According to DFT-r2SCAN, Hf3Zr2NbN6 (space group C2/m, No. 12) has a states at the Fermi level per eV per atom of its element (Hf 5d) of 0.33, a states at the Fermi level per eV per atom of its element (Zr 4d) of 0.55, a states at the Fermi level per eV per atom of its element (Nb 4d) of 0.57 and a states at the Fermi level per eV per atom of its element (N 2p) of 0.094.
At the DFT-r2SCAN level, ZrTiSi (space group P4/nmm, No. 129) shows a states at the Fermi level per eV per atom of its element (Zr 4d) of 0.61, a states at the Fermi level per eV per atom of its element (Ti 3d) of 0.60 and a states at the Fermi level per eV per atom of its element (Si 3p) of 0.11.
At the DFT-r2SCAN level, Sr3In11 (space group Immm, No. 71) shows a states at the Fermi level per eV per atom of its element (Sr 4d) of 0.35, a states at the Fermi level per eV per atom of its element (In 5s) of 0.092 and a states at the Fermi level per eV per atom of its element (In 5p) of 0.28.
According to DFT-r2SCAN, SrMg11Au (space group C2/m, No. 12) has a states at the Fermi level per eV per atom of its element (Sr 4d) of 1.37 and a states at the Fermi level per eV per atom of its element (Au 5d) of 0.054.
At the DFT-r2SCAN level, YMnCoB2 (space group I-4m2, No. 119) shows a states at the Fermi level per eV per atom of its element (Y 4d) of 0.31, a states at the Fermi level per eV per atom of its element (Mn 3d) of 0.39, a states at the Fermi level per eV per atom of its element (Co 3d) of 0.62 and a states at the Fermi level per eV per atom of its element (B 2p) of 0.15.
At the DFT-r2SCAN level, YMg2Cu2 (space group P21/m) shows a states at the Fermi level per eV per atom of its element (Y 4d) of 0.89 and a states at the Fermi level per eV per atom of its element (Cu 3d) of 0.060.
At the DFT-r2SCAN level, Sr2PdCu2 (space group C2/m) shows a states at the Fermi level per eV per atom of its element (Sr 4d) of 0.43, a states at the Fermi level per eV per atom of its element (Pd 4d) of 0.15 and a states at the Fermi level per eV per atom of its element (Cu 3d) of 0.070.
According to DFT-r2SCAN, TiVGeC (space group P6_3mc, No. 186) has a states at the Fermi level per eV per atom of its element (Ti 3d) of 0.52, a states at the Fermi level per eV per atom of its element (V 3d) of 0.88, a states at the Fermi level per eV per atom of its element (Ge 4s) of 0.019, a states at the Fermi level per eV per atom of its element (Ge 4p) of 0.19 and a states at the Fermi level per eV per atom of its element (C 2p) of 0.055.
At the DFT-r2SCAN level, YScIr (space group Pnma, No. 62) shows a states at the Fermi level per eV per atom of its element (Y 4d) of 0.81, a states at the Fermi level per eV per atom of its element (Sc 3d) of 0.85 and a states at the Fermi level per eV per atom of its element (Ir 5d) of 0.15.
At the DFT-r2SCAN level, YCu2In3 (space group P6/mmm, No. 191) shows a states at the Fermi level per eV per atom of its element (Y 4d) of 0.90, a states at the Fermi level per eV per atom of its element (Cu 3d) of 0.065, a states at the Fermi level per eV per atom of its element (In 5s) of 0.070 and a states at the Fermi level per eV per atom of its element (In 5p) of 0.18.
According to DFT-r2SCAN, Ag2In2Bi (space group P4/mbm, No. 127) has a states at the Fermi level per eV per atom of its element (Ag 4d) of 0.045, a states at the Fermi level per eV per atom of its element (In 5s) of 0.15, a states at the Fermi level per eV per atom of its element (In 5p) of 0.30, a states at the Fermi level per eV per atom of its element (Bi 6s) of 0.036 and a states at the Fermi level per eV per atom of its element (Bi 6p) of 0.56.
At the r2SCAN+rVV10 level, Y6Sb2As3Te (space group C2/m, No. 12) shows a states at the Fermi level per eV per atom of its element (Te 5p) of 0.049.
At the DFT-r2SCAN level, Sc4RhPt3 (space group P4/mmm) shows a states at the Fermi level per eV per atom of its element (Sc 3d) of 0.43, a states at the Fermi level per eV per atom of its element (Rh 4d) of 0.47 and a states at the Fermi level per eV per atom of its element (Pt 5d) of 0.26.
At the r2SCAN+rVV10 level, Ba5LaTe6 (space group C2/m) shows a states at the Fermi level per eV per atom of its element (Ba 5d) of 0.41, a states at the Fermi level per eV per atom of its element (La 5d) of 0.73, a states at the Fermi level per eV per atom of its element (La 4f) of 0.12, a states at the Fermi level per eV per atom of its element (Te 5s) of 0.001 and a states at the Fermi level per eV per atom of its element (Te 5p) of 0.028.
At the r2SCAN+rVV10 level, ikunolite (Bi4S3) shows a states at the Fermi level per eV per atom of its element (Bi 6s) of 0.005, a states at the Fermi level per eV per atom of its element (Bi 6p) of 0.17 and a states at the Fermi level per eV per atom of its element (S 3p) of 0.028.
At the DFT-r2SCAN level, La2CoNi (space group P2_1/m, No. 11) shows a states at the Fermi level per eV per atom of its element (La 5d) of 0.68, a states at the Fermi level per eV per atom of its element (La 4f) of 0.066, a states at the Fermi level per eV per atom of its element (Co 3d) of 0.58 and a states at the Fermi level per eV per atom of its element (Ni 3d) of 0.35.